r2SCAN meta-GGA predicts that Cs2SnCl2I2 (I4/mmm) has a lowest optical phonon at the zone centre (negative if imaginary) of -67.32 cm⁻¹, a mean electronic relative permittivity of 3.898 and a long-wavelength refractive index (mean over directions) of 1.974.
DFT-LDA predicts that InCuAgMg (F$\bar{4}$3m) has a lowest optical phonon at the zone centre (negative if imaginary) of 95.51 cm⁻¹.
GGA-PBEsol gives Ge$_3$C (P$\bar{3}$m1) a lowest optical phonon at the zone centre (negative if imaginary) of 44.24 cm⁻¹.
GGA-PBEsol predicts that MgAs$_2$O$_6$ (P$\bar{3}$1m) ([11$\bar{2}$0] axis strained by -2.4%, remaining dimensions unchanged) has a lowest optical phonon at the zone centre (negative if imaginary) of 189.7 cm⁻¹.